DFT (PBE) run on Sr2PbHf3O9 (space group #123), shear strain of +1.2% between the [100] and [001] directions (remark: doubtful) finished: CBM effective mass = 0.83 m_0
DFT (PBE) run on PbSb2O6-type CaSb2O6 (space group P-31m) finished: CBM effective mass = 0.41 m_0
r²SCAN+D3(BJ) run on 4H-GaSe, -0.5% strain applied along the [11-20] axis (remark: doubtful) finished: CBM effective mass = 0.14 m_0; vs experiment: unstrained GaSe (phase not stated): electron mass = 0.5 m_e (in the basal plane)
DFT (PBEsol) run on BaSr2Sn3O9 (space group #123), under biaxial strain of +3% in the (001) plane, other dimensions fixed finished: CBM effective mass = 0.14 m_0
DFT (PBE) run on KNiPS4 (space group #136), under biaxial strain of +1% in the (001) plane finished: CBM effective mass = 1.17 m_0
DFT (PBEsol) run on Hf3ZrO8 (space group #115), under biaxial strain of +1.6% in the (110) plane finished: CBM effective mass = 0.93 m_0
DFT-LDA run on defect chalcopyrite HgGa2Se4, +1.5% strain applied along the [001] axis finished: CBM effective mass = 0.09 m_0
BLYP run on NaAuRe2O8 (space group #82) finished: CBM effective mass = 0.75 m_0
DFT (r2SCAN) run on Li5BiO (space group #216) finished: CBM effective mass = 0.09 m_0
DFT-LDA run on cubic BAs (space group #216), shear strain of +3.38% between the [110] and [001] directions finished: CBM effective mass = 0.30 m_0
DFT-LDA run on Sc2AlN3 (space group #71), under biaxial strain of +3% in the (001) plane (remark: doubtful) finished: CBM effective mass = 0.30 m_0
DFT (PBEsol) run on HfTiO4 (space group #4), ε = +1% along [100], all other strain components zero (remark: doubtful) finished: CBM effective mass = 4.18 m_0
DFT (r2SCAN) run on PbBi2TiO6 (space group #146) (remark: doubtful) finished: CBM effective mass = 0.82 m_0
optB88-vdW run on B4N3P (space group #8), under biaxial strain of +1.5% in the (001) plane finished: CBM effective mass = 0.45 m_0
SCAN run on LaLuO3 (space group #156) (remark: doubtful) finished: CBM effective mass = 1.18 m_0
PBE+D4 run on Li4NaF5 (space group #139), shear strain of +2.25% between the [001] and [100] directions finished: CBM effective mass = 0.84 m_0
DFT (PBE) run on vacancy-ordered double perovskite Cs2SnI6, -0.75% strain applied along the [111] axis (remark: doubtful: the gap is so narrow that the bands may be inverted) finished: CBM effective mass = 0.25 m_0
DFT (PBEsol) run on Cd4Zn2SSe5 (space group #156) finished: CBM effective mass = 0.07 m_0
DFT (r2SCAN) run on HfZrO4 (space group Pc), -1.5% biaxial strain in the (001) plane (remark: doubtful) finished: CBM effective mass = 2.06 m_0
r²SCAN+rVV10 run on In2Ga2AlP5 (space group #160), under biaxial strain of -1.2% in the (0001) plane finished: CBM effective mass = 0.13 m_0
PBEsol+D3(BJ) run on CdZnTe2 (space group #115), -1.6% strain applied along the [001] axis finished: CBM effective mass = 0.08 m_0
DFT (r2SCAN) run on Pb4SSe2Te (space group Pmm2) finished: CBM effective mass = 0.17 m_0
DFT (PBEsol) run on Ca2Br3Cl (space group #6), +2.4% strain applied along the [001] axis finished: CBM effective mass = 0.72 m_0
DFT (PBEsol) run on MgCd2Zn3Se6 (space group #157) finished: CBM effective mass = 0.10 m_0
vdW-DF run on Sr2ZrPbO6 (space group #38) finished: CBM effective mass = 0.26 m_0
PW91 run on LuNbO4 (space group P-4m2), at 12 GPa (remark: doubtful) finished: CBM effective mass = 0.56 m_0
DFT (PBE) run on Mg5S4Se (space group #139) (remark: doubtful) finished: CBM effective mass = 0.34 m_0
GFN1-xTB (tight binding) run on bronze-phase TiO2, +2.4% strain applied along the [010] axis (remark: doubtful) finished: CBM effective mass = 2.61 m_0; vs experiment: unstrained TiO2 (anatase, I41/amd): electron mass = 1 m_e (approximate)
WC run on AlTaO4 (space group #65) finished: CBM effective mass = 0.83 m_0
optB86b-vdW run on ZrSn3S4Se4 (space group P3m1), +1.2% biaxial strain in the (0001) plane (remark: doubtful: the gap is so narrow that the bands may be inverted) finished: CBM effective mass = 0.48 m_0
PBE+U run on GeHfO4 (space group #65) finished: CBM effective mass = 0.34 m_0
rVV10 run on GeBi2Sb2Te7 (space group #156) (remark: doubtful: the gap is so narrow that the bands may be inverted) finished: CBM effective mass = 0.11 m_0